Simulation summary

Q: What does DFT-r2SCAN give for an O atom (bonded to 1 In, 1 Ga and 1 Zn; 2.80 Å from the defect) at an O vacancy (charge 0; the missing O was bonded to 2 In and 1 Ga; nearest metals In at 1.0 Å, In at 2.2 Å, Ga at 2.9 Å, Ga at 3.4 Å and Zn at 3.7 Å) in amorphous InGaZnO₄ quenched at 270 K/ps (remark: not checked against measurements; a learned potential made the glass; the structure isn't a minimum in HSE06; with the core hole its sign may differ)?
A: The initial-state O 1s core-level binding energy shift relative to the O average in the defect-free film is -0.07 eV and the O 1s binding energy shift in the initial-state approximation, relative to the same atom without the defect is -0.26 eV.